Computed values

With r2SCAN, for the best-conducting or the mean polarisation, we obtain for FeCo4Ga (space group P3m1) (remark: above a zero of ε1 at 5.65 eV that is too damped to count) a first plasmon energy E_p (best-conducting or mean polarisation) of 16.04 eV. Calculations on D019 Al3Y (wavelength: 633, thickness: 10) with r2SCAN, for the best-conducting or the mean polarisation (remark: above a zero of ε1 at 1.27 eV that is too damped to count) yield a first plasmon energy E_p (best-conducting or mean polarisation) of 14.62 eV.